crystal; space group; case; theory; remark; ΔH relative to P213 [meV/atom]
RuSi; #225; at p = 4.5 GPa; DFT-LDA; doubtful: it includes the strain energy of another functional's geometry; 719.7